Formula & Symmetry & Theory & Result \\
\hline
potassium triselenide & Cmc21 & r²SCAN+rVV10 & nearest neighbours (Se–Se) 2.40 Å; nearest neighbours (K–Se) 3.23 Å \\
La3YMg & C2/m & DFT-r2SCAN & nearest neighbours (Y–Mg) 3.32 Å; nearest neighbours (La–Mg) 3.40 Å; nearest neighbours (La–La) 3.52 Å \\
NiZnGa2 intermetallic & Cmcm & DFT-r2SCAN & nearest neighbours (Ni–Ga) 2.45 Å; nearest neighbours (Ni–Zn) 2.52 Å \\
Co2SnTa4Se12 (cobalt tin tantalum selenide) & C2/m & r²SCAN+rVV10 & nearest neighbours (Co–Se) 2.36 Å; nearest neighbours (Ta–Se) 2.50 Å; nearest neighbours (Sn–Se) 2.80 Å \\
La2Ni4AuAs3 (lanthanum nickel gold arsenide) & P-4m2 & DFT-r2SCAN & nearest neighbours (Ni–As) 2.35 Å; nearest neighbours (Ni–Au) 2.47 Å; nearest neighbours (La–Ni) 3.14 Å \\
SrGd2Co2O7 (strontium gadolinium cobalt oxide) & P21 & r²SCAN+U & nearest neighbours (Co–O) 1.85 Å; nearest neighbours (Gd–O) 2.22 Å; nearest neighbours (Sr–O) 2.58 Å \\
Hg2K2Te2S & C2/m & r²SCAN+rVV10 & nearest neighbours (Hg–S) 2.51 Å; nearest neighbours (Hg–Te) 2.81 Å; nearest neighbours (K–S) 3.11 Å \\
Hf4NiRu3 intermetallic & Pmmm & DFT-r2SCAN & nearest neighbours (Hf–Ni) 2.77 Å; nearest neighbours (Hf–Ru) 2.78 Å \\
BaSrCu2O4 (barium strontium copper oxide) & Amm2 & r²SCAN+U & nearest neighbours (Cu–O) 1.88 Å; nearest neighbours (Sr–O) 2.57 Å; nearest neighbours (Ba–O) 2.58 Å \\
Y2PdGa7 intermetallic & P4mm & DFT-r2SCAN & nearest neighbours (Ga–Ga) 2.40 Å; nearest neighbours (Pd–Ga) 2.41 Å; nearest neighbours (Y–Ga) 3.13 Å \\
La2RuAg intermetallic & P4/mmm & DFT-r2SCAN & nearest neighbours (La–Ru) 3.06 Å; nearest neighbours (La–Ag) 3.35 Å \\
KH2SeI & Pmma & r²SCAN+rVV10 & nearest neighbours (H–Se) 1.48 Å; nearest neighbours (H–I) 2.80 Å; nearest neighbours (K–Se) 3.41 Å \\